First-principles data

[r2SCAN+rVV10] As2Se3 [P-1]: average electron effective mass = 0.62 mₑ [experiment: As2Se3 (phase not stated): electron mass 0.36 m_e]
[r2SCAN] ScCo₆Ge₄ [P6̄m2]: ΔEf = -0.21 eV atom⁻¹
[r2SCAN] Ba₃Sc₂O₆ [I4/mmm]: average Bader volume of Ba = 23.9 Å3, average Bader volume of Sc = 9.5 Å3, average Bader volume of O = 15.6 Å3
[r2SCAN] La₃Fe₂Al₃ [C2/m]: worst-axis resistivity scaling figure of merit ρ0 × λ = 35.0 ×10⁻¹⁶ Ω m², charge-current spin polarization Pj = -14 %
[r2SCAN] LaAu2In2 [I4/mmm]: elastic constant C11 = 109 GPa, elastic constant C12 = 70.0 GPa, elastic constant C13 = 79.0 GPa, elastic constant C33 = 122 GPa, elastic constant C44 = 29.5 GPa, elastic constant C66 = 30.4 GPa
[r2SCAN] Sr₂Ga₂Sn₃ [C2/m]: shortest Ga–Ga distance = 2.60 Å, shortest Ga–Sn distance = 2.78 Å, shortest Sr–Ga distance = 3.35 Å
[HSE06] KAs4O6Cl [P6/mmm]: calculated band gap = 4.67 eV
[r2SCAN+rVV10] C₁₆H₁₅NOS [P1]: electric field gradient (EFG) Vzz at oxygen nuclei = -16.9 ×10²¹ V/m², EFG asymmetry (O) = 0.16, magnitude of e²qQ/h at the O site = 10.4 MHz, highest ν_NQR(O) = 3.12 MHz, electric field gradient (EFG) Vzz at nitrogen nuclei = -11.3 ×10²¹ V/m², EFG asymmetry (N) = 0.01
[r2SCAN+rVV10] LiTl2SbS4 [I-4]: in-plane (ab) electron effective mass = 1.8 mₑ, electron effective mass along the c axis = 0.74 mₑ
[r2SCAN+rVV10] C₁₅H₁₁NO [P1̄]: elastic constant C24 = 2.5 GPa, elastic constant C25 = 0.4 GPa, elastic constant C26 = -6.9 GPa, elastic constant C34 = -2.5 GPa, elastic constant C35 = -3.3 GPa, elastic constant C36 = 1.9 GPa
[r2SCAN] Ca₄RhBi [C2/c]: elastic constant C44 = 13.7 GPa, elastic constant C55 = 10.9 GPa, elastic constant C66 = 4.6 GPa, elastic constant C15 = 9.7 GPa, elastic constant C25 = 1.2 GPa, elastic constant C35 = 1.1 GPa
[r2SCAN+rVV10] BeB₂H₆ [Ibam]: magnitude of e²qQ/h at the B site = 0.691 MHz, highest ν_NQR(B) = 0.399 MHz
[r2SCAN+rVV10] C₁₃H₉N₇O₈S₂Zn [C2/c]: convex hull distance ΔE_hull = 390 meV atom⁻¹, E_coh = 4.88 eV atom⁻¹, volumetric mass density = 2.01 g/cm^3
[r2SCAN] B2 HfCo [Pm-3m]: electron occupation of the 5d subshell per hafnium atom = 3.2, normalized first moment of the occupied Hf 5d projected density of states about EF = -2.65 eV, electron occupation of the 3d subshell per cobalt atom = 7.8, normalized first moment of the occupied Co 3d projected density of states about EF = -2.54 eV
[r2SCAN+U] Mg₂MnPuO₆ [R3]: modulus of the Mn atomic spin moment with SO coupling = 2.89 μ_B, modulus of the Pu atomic spin moment with SO coupling = 3.26 μ_B, spin contribution to the total magnetic moment with SOC = 6.84 μB per formula unit
[r2SCAN] LaAg₂In₃ [C2/m]: cell volume per atom = 24.3 Å³ per atom
[HSE06] C₁₃H₁₃NO₂ [Cc]: calculated band gap = 4.63 eV
[r2SCAN] SrCu₂O₂ [I4₁/amd]: shear elastic modulus = 29.4 GPa, Young modulus = 78.8 GPa, Poisson ratio (ν) = 0.34, volumetric mass density = 5.61 g/cm^3, B = 75.6 GPa, universal elastic anisotropy (AU) = 0.72 [experiment: density 5.54 g/cm³ (single crystal, X-ray density, X-ray diffraction)]
[r2SCAN+rVV10] K3Ga2Sb2 [Immm]: worst-axis resistivity scaling figure of merit ρ0 × λ = 875 ×10⁻¹⁶ Ω m²
[r2SCAN] ScNiSi2 [Cmcm]: interband contribution to ε2 at 3 eV = 15, interband contribution to ε2 at 5 eV = 10
[r2SCAN] Ni5AuAl4 [P4/mmm]: interband contribution to ε2 at 3 eV = 9.2, interband contribution to ε2 at 5 eV = 8.1
[r2SCAN] Mg₈Au [I4/mmm]: shortest Mg–Au distance = 2.94 Å, shortest Mg–Mg distance = 3.02 Å
[r2SCAN] ScRu2Al [P4/mmm]: optical reflectivity R at 450 nm = 39 %, optical reflectivity R at 550 nm = 28 %, optical reflectivity R at 633 nm = 45 %, optical reflectivity R at 650 nm = 49 %
[r2SCAN+rVV10] Pd2GaTe3 [P-3m1]: shortest Pd–Te distance = 2.64 Å, shortest Pd–Ga distance = 2.68 Å